r²SCAN gives galena (lead monosulfide) [#225] a computed bandgap energy of 0.67 eV. Experiment gives PbS (Fm-3m) a band gap of 0.4 eV (bulk).
HSE06@PBE gives α-zinc(II) sulfate (biaxial ε_∥ = -3%, (100) plane) a computed bandgap energy of 5.92 eV.